According to r2SCAN+rVV10, a neutral F vacancy in PbB2O3F2 (P31m) (24-atom cell) has an average displacement of first-nearest-neighbor atoms away from the defect site of 0.266 Å and a largest displacement of a host atom of 0.266 Å.

According to PBEsol, Pd substituting for Ni in Fe6Co3PtNi2 (P4/mmm) (12.5% Pd) has a density of states N(E) averaged over approximately EF ± 0.4 eV of 0.969 states/eV per atom, a spin polarization near the Fermi level of -54.03 %, a total spin moment ms of the cell of 90.34 μB and a largest single-site spin moment (m_max) of 2.772 μB.

According to r²SCAN, Au2KAsSe4 (I222) has a unit-cell parameter a of 6.549 Å, a unit-cell parameter c of 8.666 Å, a density of 5.807 g/cc, an average nearest-neighbor distance of 2.526 Å and an average bond length from As to its 4 closest atoms of 2.365 Å.

At the PBEsol level, C substituting for Zn (CZn) in ZnTe (P6_422) (1 in 12) shows an energy of substitution of 5.23 eV.

According to HSE06, In substituting for Mg (InMg) (site 1 of 3) in beta-Mg2SiO4 (1 in 8) has an energy of substitution of 6.39 eV.

According to r²SCAN, C substituting for P (CP) in Co2YSiP (I4mm) (1 in 5) (remark: doubtful: this method may have relaxed the cell to another structure than the given one) has a density of states N(E) averaged over approximately EF ± 0.4 eV of 0.457 states/eV per atom, a spin polarization near the Fermi level of 16.21 %, a total spin moment ms of the cell of 6.63 μB and a largest single-site spin moment (m_max) of 0.829 μB.

According to r²SCAN, CaFePC (P4/nmm) has a density of states N(E) averaged over approximately EF ± 0.4 eV of 0.415 states/eV per atom, a spin polarization near the Fermi level of -37.80 % and a largest single-site spin moment (m_max) of 1.973 μB.

According to PBEsol+DMFT, Al6NiFe5 (Cmmm) has a largest paramagnetic-state d-shell local moment at long times of 0.572 μB, a maximum short-time (τ = 0) d-shell moment of 1.705 μB and a quasiparticle mass enhancement factor m*/mb of 1.665.

According to PBEsol, the CdAgNaSe2(11-20) surface (P3m1) (8.7 Å film) has an ionisation energy of 5.02 eV.

According to HSE06, Ga4In2PAs5 (P3m1) has a calculated largest gap near EF of 0.794 eV and a calculated HOMO-LUMO gap of 0.794 eV.

According to GFN1-xTB (tight binding), W3Se3S2Te (Cm) (remark: doubtful: it relaxed to a cell whose proportions differ from the given one's by over 8%) has an electron band mass of 0.52 m_0.

At the PBEsol level, F substituting for N in zinc-blende GaN (F-43m) (1 in 16) shows an energy of substitution of 0.34 eV.

According to HSE06, Cu3W4YO12 (Im-3) has a formation energy from the elements of -1.62 eV per atom.

At the r²SCAN level, a 2D sheet of TiZr3S8 shows an ionisation energy of 6.66 eV.

According to r2SCAN-L, ZnAg2Sr (R-3m) (remark: doubtful: it includes the strain energy of another functional's geometry) has a formation energy from the elements of -0.21 eV per atom.

At the optB88-vdW level, ZrSc3 (C2/m) shows a density of states N(E) averaged over approximately EF ± 0.4 eV of 1.594 states/eV per atom.